Calculations on interstitial H in Zr2O2SeS in P21 with the study of a defect (r2SCAN+rVV10, against HSE06's band edges) yield a defect's formation energy in mid-gap, under the growth that favours it of 1.44 eV.

Calculations on orthorhombic AgLi11F12 in Pmmm with r2SCAN yield a formation energy of -2.96 eV/atom.

Calculations on InGa15N16 in I-43m with r2SCAN yield a volume of 11.6 Å³/atom.

Calculations on monoclinic Ir2Ru4Pt3Cu3O24 in P2 with r2SCAN yield a volume of 10.4 Å³/atom.